Relaxed structures from a DFT study of Ga on Sn's site beside a vacancy of S in free-standing monolayer 1T-SnS2

They can include metastable forms and reference structures, such as a clean host or a free molecule. Learned potentials proposed many of the starting structures, and made any amorphous part.

A slab (GaS71Sn35, charge -1), relaxed in r2SCAN+rVV10:
107
Lattice="21.931 0 0 -10.9655 18.9928 0 0 0 19" pbc="T T F"
S 18.154 4.314 7.803
S 16.472 1.068 7.919
S 20.27 1.08 7.934
S -0.013 4.345 7.912
S 11 16.758 7.864
S 7.343 16.882 7.916
S 12.793 1.061 7.998
S 10.916 4.214 8.04
S 14.576 4.232 7.962
S -1.818 7.433 8.001
S 12.76 7.381 8.013
S 16.426 7.421 7.978
S 7.29 10.519 8.043
S 10.949 10.523 8.021
S 14.616 10.546 8.019
S -3.656 10.571 8.018
S 0.026 10.578 8.024
S 3.661 10.558 8.048
S -5.471 13.71 8.026
S -1.814 13.732 8.021
S 1.846 13.732 8.016
S 5.497 13.721 7.999
S 9.135 13.674 7.979
S 12.813 13.68 8.003
S -7.278 16.873 8.033
S -3.64 16.895 8.042
S 0.011 16.894 8.019
S 3.674 16.892 7.975
S 1.763 0.953 8.117
S 5.452 1.066 8.126
S 9.117 1.055 8.06
S 7.217 4.197 8.145
S 5.428 7.325 8.137
S 1.863 7.404 8.076
S 9.09 7.357 8.072
S 3.45 4.101 8.365
Sn -1.905 3.297 9.059
Ga 11.071 18.698 9.14
Sn 18.393 0.035 9.334
Sn 14.665 0.011 9.424
Sn 16.446 3.174 9.371
Sn 14.61 6.334 9.443
Sn -3.654 6.375 9.41
Sn 9.183 15.839 9.392
Sn 5.526 15.858 9.426
Sn 10.969 0.005 9.488
Sn 9.101 3.153 9.538
Sn 12.783 3.164 9.461
Sn 0.023 6.328 9.492
Sn 10.94 6.32 9.504
Sn -5.486 9.505 9.479
Sn -1.82 9.519 9.474
Sn 1.83 9.5 9.523
Sn 5.468 9.487 9.534
Sn 9.12 9.479 9.509
Sn 12.783 9.489 9.485
Sn -7.307 12.655 9.489
Sn -3.648 12.673 9.487
Sn 0.013 12.677 9.484
Sn 3.673 12.677 9.486
Sn 7.321 12.666 9.47
Sn 10.967 12.651 9.462
Sn -9.114 15.813 9.453
Sn -5.482 15.827 9.498
Sn -1.821 15.838 9.492
Sn 1.851 15.844 9.47
Sn -3.687 18.99 9.544
Sn 7.265 6.303 9.588
Sn -7.377 18.988 9.566
Sn 5.394 3.126 9.679
Sn 3.595 6.291 9.661
Sn 1.598 3.022 9.965
S 18.411 2.18 10.737
S 9.323 18.051 10.715
S -1.863 5.185 10.825
S 14.676 2.121 10.885
S 12.808 5.268 10.933
S 16.466 5.266 10.859
S -3.667 8.43 10.931
S 14.619 8.425 10.934
S -1.828 11.627 10.948
S 9.141 11.61 10.945
S 12.786 11.591 10.946
S 0.024 14.79 10.945
S 3.699 14.813 10.921
S 7.357 14.827 10.89
S 10.963 14.759 10.899
S -9.249 17.89 10.885
S 1.879 17.958 10.92
S 5.577 17.99 10.85
S 7.347 2.084 11.042
S 11.001 2.107 10.959
S 9.149 5.268 11.008
S 10.967 8.433 10.964
S -0.046 8.477 10.953
S 3.662 8.51 11.025
S 7.312 8.452 11.007
S -5.48 11.596 10.954
S 1.836 11.642 10.961
S 5.506 11.652 10.96
S -7.318 14.741 10.953
S -3.642 14.763 10.957
S -5.486 17.882 10.991
S -1.804 17.931 10.969
S 5.475 5.278 11.111
S 3.766 1.953 11.197
S 1.751 5.528 11.163

A slab (GaS71Sn35, charge -1), relaxed in HSE06:
107
Lattice="21.9573 0 0 -10.9787 19.0156 0 0 0 19" pbc="T T F"
S 18.142 4.342 7.787
S 16.483 1.075 7.917
S 20.28 1.091 7.921
S -0.007 4.348 7.94
S 11.023 16.758 7.865
S 7.356 16.899 7.912
S 12.804 1.064 8.013
S 14.581 4.239 7.977
S -1.823 7.441 8.014
S 12.769 7.387 8.038
S 16.436 7.433 7.992
S 10.96 10.527 8.041
S -3.662 10.58 8.027
S 0.027 10.587 8.031
S 14.629 10.553 8.034
S -5.475 13.721 8.037
S -1.814 13.746 8.027
S 1.851 13.747 8.019
S 5.506 13.733 8.001
S 9.148 13.68 7.985
S 12.831 13.686 8.015
S 0.014 16.915 8.029
S 3.679 16.912 7.976
S 9.127 1.056 8.087
S 10.923 4.218 8.07
S 1.867 7.409 8.1
S 9.097 7.359 8.104
S 7.298 10.523 8.06
S 3.668 10.566 8.061
S -7.28 16.883 8.051
S -3.641 16.913 8.058
S 1.773 0.945 8.15
S 5.462 1.063 8.159
S 7.226 4.197 8.187
S 5.433 7.327 8.173
S 3.467 4.108 8.413
Sn 20.014 3.319 9
Ga 11.098 18.699 9.137
Sn 18.419 0.04 9.302
Sn 14.684 0.009 9.413
Sn 16.455 3.179 9.359
Sn 14.622 6.342 9.449
Sn -3.666 6.392 9.407
Sn 5.535 15.876 9.408
Sn 9.196 15.852 9.375
Sn 10.984 0.002 9.49
Sn 12.795 3.166 9.468
Sn 0.02 6.334 9.5
Sn 10.949 6.325 9.521
Sn -5.495 9.516 9.478
Sn -1.823 9.531 9.465
Sn 1.83 9.51 9.523
Sn 5.473 9.498 9.54
Sn 9.129 9.486 9.518
Sn 12.796 9.497 9.492
Sn -3.65 12.684 9.479
Sn 0.015 12.69 9.473
Sn 3.678 12.691 9.475
Sn 7.33 12.678 9.462
Sn 10.98 12.659 9.46
Sn 14.644 12.662 9.487
Sn -9.117 15.817 9.452
Sn -5.483 15.837 9.497
Sn -1.82 15.853 9.486
Sn 1.856 15.86 9.459
Sn 9.113 3.152 9.557
Sn 7.271 6.307 9.613
Sn -7.38 18.998 9.581
Sn -3.689 19.006 9.554
Sn 5.408 3.122 9.709
Sn 3.597 6.303 9.688
Sn 1.627 3.028 10.007
S 18.43 2.189 10.691
S 9.336 18.071 10.676
S -1.881 5.185 10.792
S 16.482 5.27 10.838
S 5.594 18.013 10.812
S 14.696 2.119 10.866
S 12.823 5.271 10.927
S -3.674 8.444 10.914
S 14.634 8.434 10.923
S -0.054 8.495 10.935
S -5.484 11.606 10.936
S -1.829 11.64 10.923
S 9.149 11.624 10.928
S 12.801 11.602 10.931
S 1.838 11.658 10.937
S 5.513 11.671 10.939
S -7.32 14.745 10.937
S -3.641 14.772 10.938
S 0.029 14.804 10.92
S 3.707 14.831 10.891
S 7.368 14.846 10.859
S 10.973 14.771 10.876
S -9.248 17.882 10.881
S 1.888 17.974 10.898
S 7.367 2.076 11.047
S 11.019 2.102 10.954
S 9.162 5.27 11.013
S 10.978 8.443 10.96
S 3.665 8.534 11.02
S 7.319 8.466 11.005
S -5.484 17.885 10.983
S -1.799 17.943 10.956
S 5.483 5.283 11.123
S 3.8 1.927 11.213
S 1.744 5.57 11.176

A slab (GaS71Sn35, charge -2, net moment 1 μB), relaxed in r2SCAN+rVV10:
107
Lattice="21.931 0 0 -10.9655 18.9928 0 0 0 19" pbc="T T F"
S 0.001 4.437 7.927
S 10.968 16.728 7.888
S 20.216 0.986 8.041
S 9.122 13.659 8.038
S 12.808 13.66 8.043
S -7.306 16.883 8.038
S 7.307 16.883 8.021
S 1.716 0.977 8.055
S 5.449 1.066 8.116
S 9.122 1.057 8.123
S 12.802 1.056 8.115
S 16.478 1.066 8.095
S 10.96 4.207 8.14
S 14.659 4.208 8.148
S 9.121 7.349 8.136
S -1.849 7.44 8.107
S 1.849 7.438 8.114
S 12.8 7.351 8.129
S 16.471 7.354 8.139
S 7.296 10.518 8.101
S 10.963 10.507 8.087
S 14.63 10.521 8.099
S -3.662 10.575 8.102
S -0.001 10.59 8.094
S 3.659 10.572 8.104
S -5.483 13.713 8.077
S -1.831 13.736 8.088
S 1.828 13.735 8.085
S 5.48 13.71 8.068
S -3.655 16.902 8.084
S -0.003 16.902 8.097
S 3.65 16.901 8.071
S 3.548 4.174 8.221
S 7.261 4.206 8.165
S 18.368 4.184 8.191
S 5.454 7.349 8.152
Ga 10.97 18.707 9.101
Sn 3.547 0.021 9.533
Sn 18.384 0.024 9.512
Sn 0 6.346 9.539
Sn 10.964 12.643 9.513
Sn 7.311 12.654 9.535
Sn 14.616 12.654 9.539
Sn -5.51 15.844 9.53
Sn 1.838 15.843 9.548
Sn 5.509 15.846 9.514
Sn 9.149 15.827 9.46
Sn 12.78 15.827 9.47
Sn 7.258 0.006 9.573
Sn 10.964 0.007 9.576
Sn 14.67 0.006 9.559
Sn -1.596 3.137 9.61
Sn 1.577 3.122 9.647
Sn 5.383 3.144 9.642
Sn 16.54 3.145 9.617
Sn 9.108 3.155 9.602
Sn 12.817 3.155 9.593
Sn -3.602 6.309 9.613
Sn 3.596 6.304 9.631
Sn 7.274 6.305 9.618
Sn 10.963 6.311 9.597
Sn 14.651 6.306 9.604
Sn -5.47 9.484 9.578
Sn -1.828 9.512 9.573
Sn 1.825 9.511 9.576
Sn 5.466 9.483 9.584
Sn 9.128 9.473 9.572
Sn 12.798 9.473 9.569
Sn -3.664 12.675 9.555
Sn -0.001 12.678 9.551
Sn 3.661 12.675 9.55
Sn -1.84 15.843 9.554
S -9.302 17.957 10.847
S 9.301 17.961 10.83
S 10.962 14.748 10.942
S 14.647 2.097 11.045
S 10.965 8.431 11.044
S 14.618 8.434 11.048
S -0.004 8.485 11.027
S -5.498 11.626 11.023
S -1.835 11.644 11.025
S 1.834 11.646 11.024
S 5.495 11.629 11.021
S 9.142 11.6 11.004
S 12.784 11.598 11.005
S -7.349 14.772 10.98
S -3.674 14.781 11.01
S 0.001 14.788 11.014
S 3.676 14.785 11
S 7.345 14.777 10.969
S -5.539 17.923 11.001
S -1.844 17.941 11.028
S 1.846 17.942 11.021
S 5.539 17.927 10.983
S 3.638 2.022 11.096
S 18.295 2.031 11.068
S 7.286 2.096 11.062
S 10.967 2.098 11.053
S 5.459 5.274 11.099
S 9.134 5.268 11.071
S 12.797 5.267 11.063
S 16.47 5.271 11.078
S -1.791 5.389 11.096
S 1.78 5.399 11.112
S 7.31 8.437 11.056
S -3.666 8.465 11.053
S 3.661 8.469 11.061

A slab (GaS71Sn35, charge -2, net moment 1 μB), relaxed in r2SCAN+rVV10:
107
Lattice="21.931 0 0 -10.9655 18.9928 0 0 0 19" pbc="T T F"
S 1.828 1.033 7.746
S -0.031 4.433 7.909
S 10.899 16.696 7.861
S -7.33 16.866 7.941
S 5.505 1.071 7.959
S 7.326 4.225 8.046
S 3.659 4.253 7.991
S -5.498 13.707 8.041
S 12.792 13.653 8.02
S -3.656 16.893 8.013
S 12.843 1.049 8.13
S 9.161 1.055 8.053
S 11.014 4.207 8.108
S 12.836 7.348 8.131
S -1.87 7.424 8.121
S 1.827 7.448 8.053
S 5.484 7.387 8.059
S 9.159 7.368 8.086
S 7.311 10.539 8.081
S 10.973 10.518 8.082
S 14.636 10.515 8.096
S -3.671 10.566 8.095
S -0.023 10.587 8.067
S 3.654 10.577 8.065
S -1.845 13.731 8.057
S 1.817 13.735 8.072
S 5.468 13.718 8.09
S 9.113 13.701 8.092
S 0 16.895 8.071
S 3.655 16.892 8.116
S 7.275 16.877 8.134
S 20.213 0.911 8.205
S 16.542 1.035 8.234
S 14.717 4.185 8.207
S 16.495 7.327 8.183
S 18.448 4.115 8.368
Ga -10.799 18.781 8.801
Sn 3.571 0.046 9.34
Sn 1.712 3.208 9.317
Sn 12.74 15.84 9.4
Sn 7.272 0.012 9.473
Sn 10.972 0.003 9.547
Sn 5.438 3.163 9.468
Sn 9.14 3.158 9.527
Sn -0.01 6.339 9.528
Sn 3.619 6.335 9.507
Sn 7.3 6.318 9.525
Sn 1.821 9.513 9.525
Sn 5.471 9.488 9.534
Sn 9.139 9.479 9.549
Sn -3.674 12.677 9.53
Sn -0.012 12.675 9.526
Sn 3.65 12.667 9.539
Sn 10.952 12.652 9.52
Sn 14.603 12.667 9.52
Sn -1.848 15.843 9.511
Sn -5.522 15.853 9.458
Sn 12.842 3.147 9.605
Sn 10.985 6.312 9.568
Sn 14.671 6.294 9.64
Sn -5.47 9.485 9.587
Sn -1.832 9.505 9.569
Sn 12.806 9.475 9.564
Sn 7.299 12.649 9.552
Sn 1.827 15.837 9.55
Sn 5.489 15.823 9.592
Sn 9.108 15.851 9.587
Sn 3.709 18.982 9.623
Sn 16.569 3.113 9.741
Sn -3.588 6.292 9.691
Sn 7.43 18.944 9.737
Sn -1.544 3.066 9.896
S -9.42 18.121 10.626
S 3.633 2.065 10.87
S 7.274 2.109 10.946
S -7.373 14.839 10.923
S -5.581 17.966 10.88
S 10.947 2.1 11.021
S 1.835 5.311 10.972
S 5.466 5.261 10.96
S 9.129 5.264 11.003
S 3.665 8.438 10.991
S 7.311 8.42 11
S 10.965 8.426 11.025
S 0.029 8.489 11
S -1.843 11.649 11.005
S 1.821 11.628 10.995
S 5.471 11.583 11.008
S 9.146 11.581 11.008
S 12.788 11.608 10.997
S -5.512 11.658 11.009
S 3.631 14.749 11.023
S 7.298 14.693 11.038
S -3.698 14.805 10.961
S -0.029 14.785 10.991
S 11 14.759 10.953
S 1.796 17.929 11.032
S -1.879 17.95 10.969
S 14.61 2.088 11.109
S 12.788 5.266 11.068
S 14.618 8.445 11.06
S -3.669 8.504 11.074
S 9.119 17.784 11.108
S 5.449 17.875 11.099
S 16.469 5.28 11.157
S -1.755 5.507 11.188
S 18.243 1.983 11.254

A slab (GaS71Sn35, charge -2, net moment 1 μB), relaxed in r2SCAN+rVV10:
107
Lattice="21.931 0 0 -10.9655 18.9928 0 0 0 19" pbc="T T F"
S 1.903 1.021 7.832
S 10.912 16.698 7.925
S -0.05 4.44 7.965
S -7.307 16.861 8.037
S 5.522 1.077 8.084
S 9.16 1.055 8.144
S 1.844 7.438 8.14
S -0.009 10.589 8.14
S 3.653 10.573 8.147
S -5.492 13.705 8.122
S -1.836 13.73 8.134
S 1.824 13.735 8.147
S 12.795 13.657 8.095
S -3.643 16.894 8.104
S 0.008 16.894 8.147
S 20.271 0.925 8.23
S 12.838 1.049 8.181
S 16.545 1.029 8.242
S 3.544 4.18 8.246
S 7.284 4.218 8.174
S 10.982 4.209 8.175
S 14.672 4.195 8.212
S 18.327 4.183 8.228
S -1.859 7.444 8.158
S 5.459 7.356 8.18
S 9.132 7.364 8.173
S 12.808 7.359 8.177
S 16.466 7.361 8.191
S 7.3 10.534 8.16
S 10.96 10.523 8.15
S 14.626 10.53 8.157
S -3.672 10.575 8.157
S 5.471 13.722 8.156
S 9.114 13.706 8.158
S 3.662 16.89 8.172
S 7.291 16.888 8.177
Ga -10.714 18.788 8.831
Sn 3.593 0.047 9.451
Sn -5.509 15.847 9.546
Sn 12.757 15.842 9.479
Sn 7.278 0.01 9.582
Sn 10.974 0.004 9.62
Sn -1.645 3.182 9.607
Sn 5.411 3.151 9.633
Sn 9.127 3.156 9.62
Sn 12.828 3.153 9.648
Sn 0.008 6.344 9.577
Sn 7.282 6.311 9.641
Sn 10.968 6.315 9.635
Sn -5.48 9.493 9.636
Sn -1.833 9.514 9.622
Sn 1.822 9.505 9.613
Sn 5.463 9.482 9.623
Sn 9.13 9.48 9.626
Sn 12.795 9.482 9.623
Sn -3.669 12.678 9.606
Sn -0.006 12.675 9.602
Sn 3.655 12.667 9.615
Sn 7.3 12.655 9.62
Sn 10.951 12.658 9.589
Sn 14.603 12.669 9.597
Sn -1.841 15.842 9.592
Sn 1.834 15.839 9.621
Sn 5.5 15.833 9.648
Sn 9.122 15.865 9.645
Sn 1.599 3.091 9.706
Sn 16.539 3.128 9.705
Sn -3.611 6.32 9.66
Sn 3.599 6.3 9.657
Sn 14.651 6.305 9.655
Sn 3.71 18.987 9.658
Sn 7.438 18.954 9.76
S -9.418 18.107 10.709
S -7.367 14.824 11.008
S -3.685 14.791 11.045
S 11 14.767 11.022
S -5.559 17.934 10.983
S 3.725 1.986 11.079
S 7.311 2.101 11.065
S 10.972 2.103 11.092
S 14.644 2.104 11.129
S 5.471 5.266 11.112
S 9.139 5.266 11.096
S 12.798 5.271 11.11
S 16.475 5.28 11.134
S -1.791 5.378 11.132
S 1.789 5.412 11.141
S 7.309 8.431 11.094
S 10.967 8.429 11.092
S 14.615 8.437 11.102
S -3.67 8.469 11.107
S -0.009 8.48 11.066
S 3.66 8.46 11.09
S -5.508 11.641 11.079
S -1.844 11.642 11.075
S 1.82 11.629 11.074
S 5.476 11.597 11.083
S 9.145 11.591 11.079
S 12.785 11.605 11.067
S 7.305 14.714 11.095
S -0.017 14.784 11.068
S 3.645 14.763 11.09
S 9.114 17.813 11.148
S -1.858 17.943 11.058
S 1.816 17.939 11.093
S 5.465 17.912 11.137
S 18.335 2.073 11.168

A slab (GaS71Sn35, charge -2, net moment 1 μB), relaxed in HSE06:
107
Lattice="21.9573 0 0 -10.9787 19.0156 0 0 0 19" pbc="T T F"
S 11 16.723 7.848
S 20.236 0.982 7.919
S 0.011 4.455 7.919
S 12.809 1.058 8.031
S 16.482 1.067 7.985
S 18.287 4.256 8.015
S -3.664 10.588 8.048
S 0.016 10.601 8.05
S -5.483 13.723 8.036
S 1.843 13.75 8.032
S 5.499 13.727 8.026
S 9.139 13.671 8.005
S 12.826 13.677 8.019
S -1.823 13.75 8.032
S -7.293 16.882 8.019
S -3.65 16.914 8.039
S 0.005 16.915 8.031
S 3.664 16.911 8
S 7.33 16.89 7.957
S 1.755 0.94 8.06
S 5.457 1.066 8.111
S 9.128 1.057 8.07
S 10.95 4.216 8.077
S 14.642 4.223 8.05
S 1.864 7.445 8.109
S 9.115 7.361 8.106
S 12.798 7.373 8.069
S 16.474 7.393 8.061
S -1.836 7.463 8.06
S 7.302 10.527 8.076
S 10.969 10.522 8.056
S 14.64 10.54 8.054
S 3.67 10.581 8.075
S 7.244 4.206 8.158
S 5.445 7.347 8.16
S 3.508 4.15 8.322
Ga 11.003 18.728 9.02
Sn -1.729 3.218 9.321
Sn 18.409 0.035 9.387
Sn -9.139 15.84 9.439
Sn 5.524 15.87 9.44
Sn 9.178 15.85 9.398
Sn 3.562 0.001 9.526
Sn 10.979 0.005 9.489
Sn 14.687 0.008 9.452
Sn 9.114 3.153 9.54
Sn 12.817 3.16 9.493
Sn 16.522 3.154 9.484
Sn -3.621 6.349 9.511
Sn 10.966 6.319 9.529
Sn 14.655 6.321 9.507
Sn 0.012 6.352 9.527
Sn -5.482 9.504 9.507
Sn -1.827 9.531 9.503
Sn 1.831 9.522 9.539
Sn 5.475 9.499 9.55
Sn 9.136 9.483 9.528
Sn 12.808 9.487 9.51
Sn -3.66 12.688 9.487
Sn 0.007 12.694 9.483
Sn 3.673 12.693 9.494
Sn 7.328 12.676 9.488
Sn 10.981 12.659 9.471
Sn 14.639 12.666 9.492
Sn -5.501 15.849 9.48
Sn -1.833 15.859 9.481
Sn 1.848 15.863 9.469
Sn -3.707 19.013 9.525
Sn 7.275 6.307 9.595
Sn 5.391 3.127 9.658
Sn 3.594 6.311 9.656
Sn 1.584 3.075 9.832
S 9.336 18.025 10.71
S -9.275 17.921 10.825
S 14.658 2.105 10.918
S 18.298 2.061 10.895
S 16.48 5.274 10.943
S -5.496 11.626 10.947
S 9.156 11.615 10.945
S 12.802 11.602 10.942
S -1.835 11.659 10.941
S -7.336 14.765 10.925
S -3.658 14.787 10.931
S 0.013 14.81 10.924
S 3.688 14.818 10.913
S 7.363 14.821 10.892
S 10.975 14.767 10.882
S -5.506 17.904 10.947
S -1.822 17.953 10.942
S 1.862 17.968 10.913
S 5.558 17.968 10.864
S 7.344 2.084 11.011
S 10.996 2.101 10.953
S 9.158 5.267 11.003
S 12.815 5.268 10.957
S -1.838 5.36 10.971
S 10.981 8.438 10.972
S 14.633 8.439 10.957
S -3.68 8.478 10.961
S -0.029 8.524 10.965
S 3.678 8.526 11.024
S 7.325 8.456 11.006
S 1.837 11.67 10.953
S 5.511 11.663 10.959
S 3.765 1.941 11.138
S 5.482 5.281 11.088
S 1.774 5.543 11.152

A slab (GaS71Sn35, charge -2, net moment 1 μB), relaxed in HSE06:
107
Lattice="21.9573 0 0 -10.9787 19.0156 0 0 0 19" pbc="T T F"
S 1.85 1.012 7.703
S 5.527 1.075 7.941
S -0.053 4.454 7.948
S 10.905 16.697 7.872
S -7.334 16.873 7.934
S 7.347 4.235 8.049
S 3.698 4.284 7.969
S -5.504 13.721 8.049
S 12.807 13.664 8.034
S -3.655 16.908 8.009
S 9.183 1.06 8.054
S 11.035 4.216 8.126
S 5.496 7.407 8.072
S 9.176 7.382 8.103
S 1.825 7.464 8.076
S 10.989 10.53 8.105
S 14.655 10.524 8.122
S -3.676 10.576 8.121
S -0.027 10.6 8.087
S 3.659 10.59 8.081
S 7.323 10.554 8.101
S -1.846 13.747 8.066
S 5.475 13.735 8.111
S 9.123 13.719 8.118
S 1.82 13.753 8.085
S 0.005 16.915 8.078
S 3.662 16.912 8.139
S 12.866 1.053 8.152
S 16.517 7.336 8.233
S -1.88 7.438 8.165
S 12.857 7.358 8.163
S 7.282 16.893 8.169
S 20.231 0.908 8.257
S 16.564 1.039 8.28
S 14.74 4.191 8.252
S 18.465 4.125 8.449
Ga -10.8 18.804 8.766
Sn 1.752 3.237 9.244
Sn 3.582 0.047 9.297
Sn 7.286 0.012 9.448
Sn 5.457 3.165 9.446
Sn -5.526 15.872 9.439
Sn 12.757 15.861 9.389
Sn 10.988 0.003 9.539
Sn 9.156 3.162 9.517
Sn 7.312 6.328 9.52
Sn 3.626 6.354 9.504
Sn 1.825 9.529 9.527
Sn 5.481 9.503 9.536
Sn -3.678 12.694 9.529
Sn -0.01 12.692 9.524
Sn 3.655 12.683 9.54
Sn 10.966 12.668 9.526
Sn 14.62 12.685 9.52
Sn -1.848 15.863 9.498
Sn 1.831 15.856 9.549
Sn 12.858 3.151 9.616
Sn 11 6.321 9.575
Sn -0.012 6.35 9.559
Sn -5.478 9.502 9.604
Sn -1.834 9.521 9.586
Sn 9.152 9.492 9.555
Sn 12.822 9.487 9.576
Sn 7.307 12.664 9.56
Sn 5.494 15.839 9.606
Sn 9.114 15.867 9.605
Sn 3.715 19.003 9.639
Sn -3.594 6.31 9.741
Sn 14.689 6.303 9.67
Sn 16.582 3.112 9.787
Sn 7.441 18.961 9.772
Sn -1.569 3.079 9.994
S -9.414 18.139 10.585
S 3.657 2.062 10.817
S -5.584 17.989 10.834
S 7.292 2.108 10.911
S 1.853 5.316 10.95
S 5.478 5.263 10.93
S -3.703 14.831 10.933
S 11.023 14.778 10.941
S -7.378 14.865 10.895
S -1.884 17.972 10.938
S 10.954 2.101 11.002
S 9.139 5.267 10.984
S 7.322 8.43 10.986
S 10.978 8.438 11.018
S 0.038 8.52 10.998
S 3.676 8.457 10.977
S 1.825 11.646 10.98
S 5.477 11.593 10.996
S 9.16 11.593 11
S 12.805 11.625 10.987
S -5.52 11.684 10.998
S -1.844 11.673 10.993
S 7.299 14.7 11.036
S -0.032 14.806 10.97
S 3.63 14.763 11.012
S 1.789 17.946 11.019
S 14.606 2.085 11.117
S 12.795 5.272 11.069
S -3.679 8.544 11.085
S 14.631 8.466 11.064
S 9.105 17.775 11.136
S 5.441 17.88 11.103
S 16.477 5.292 11.183
S -1.756 5.58 11.233
S 18.216 1.957 11.297

A slab (GaS71Sn35, charge +2, net moment 1 μB), relaxed in HSE06:
107
Lattice="21.9573 0 0 -10.9787 19.0156 0 0 0 19" pbc="T T F"
S 1.954 1.098 7.751
S 3.811 4.332 7.818
S 10.944 16.803 7.906
S 5.567 1.066 7.967
S 7.392 4.252 8.02
S 5.527 7.447 8.044
S -7.299 16.866 7.972
S 9.189 1.056 8.097
S 11.01 4.229 8.128
S 1.809 7.382 8.069
S 9.18 7.419 8.09
S 12.821 7.393 8.135
S -3.654 10.521 8.146
S -0.012 10.536 8.138
S 14.645 10.543 8.122
S 3.658 10.573 8.123
S 7.329 10.598 8.116
S 10.981 10.571 8.107
S -5.481 13.699 8.091
S -1.825 13.708 8.131
S 12.812 13.694 8.056
S 9.123 13.758 8.11
S -3.639 16.885 8.072
S 12.833 1.05 8.195
S -0.083 4.074 8.159
S 14.64 4.203 8.194
S 18.235 4.177 8.152
S -1.838 7.319 8.166
S 16.469 7.368 8.157
S 1.827 13.73 8.164
S 5.482 13.759 8.178
S 0.013 16.892 8.154
S 3.661 16.912 8.235
S 16.514 1.027 8.318
S 7.264 16.998 8.259
S 20.404 0.909 8.82
Ga -10.527 18.8 8.863
Sn 2.067 3.259 9.101
Sn -7.249 19 9.344
Sn 5.572 3.183 9.399
Sn 12.818 15.823 9.429
Sn 9.166 3.176 9.542
Sn 3.708 6.395 9.452
Sn 7.348 6.361 9.502
Sn -7.318 12.672 9.547
Sn 10.976 12.684 9.54
Sn -5.475 15.83 9.498
Sn 9.135 15.86 9.537
Sn -3.635 19.005 9.502
Sn 12.776 3.172 9.634
Sn 19.94 3.245 9.608
Sn 0.031 6.337 9.575
Sn 14.615 6.35 9.613
Sn 10.979 6.352 9.574
Sn 18.265 6.36 9.624
Sn -1.826 9.498 9.605
Sn 1.834 9.51 9.563
Sn 5.507 9.531 9.553
Sn 9.156 9.523 9.56
Sn 12.805 9.519 9.576
Sn 16.459 9.511 9.597
Sn -3.658 12.664 9.576
Sn -0.007 12.664 9.599
Sn 3.647 12.665 9.61
Sn 7.32 12.684 9.595
Sn -1.834 15.83 9.572
Sn 1.804 15.826 9.64
Sn -0.019 19.004 9.602
Sn 16.379 3.161 9.704
Sn 5.45 15.811 9.684
Sn 3.589 18.996 9.708
Sn 7.15 18.934 9.917
S 3.563 2.132 10.744
S -9.275 18.121 10.672
S 1.882 5.15 10.831
S 7.273 2.119 10.94
S 5.474 5.252 10.884
S -7.343 14.847 10.944
S 11.001 14.861 10.945
S -5.536 17.99 10.905
S 10.934 2.113 11.049
S 9.127 5.286 10.991
S 0.021 8.406 11.033
S 3.664 8.417 10.98
S 7.317 8.444 10.991
S 10.974 8.466 11.022
S 14.636 8.463 11.048
S -5.497 11.632 11.027
S -1.836 11.603 11.047
S 1.818 11.586 11.045
S 5.493 11.613 11.042
S 9.164 11.645 11.019
S 12.805 11.654 11.007
S -3.686 14.797 11.003
S -1.877 17.957 11.016
S 14.583 2.111 11.144
S -1.767 5.207 11.078
S 12.794 5.295 11.062
S 16.476 5.292 11.087
S -3.645 8.434 11.067
S -0.034 14.77 11.06
S 3.626 14.751 11.102
S 7.349 14.818 11.069
S 1.758 17.94 11.109
S 9.132 17.966 11.106
S 18.279 2.148 11.177
S 5.348 17.897 11.249
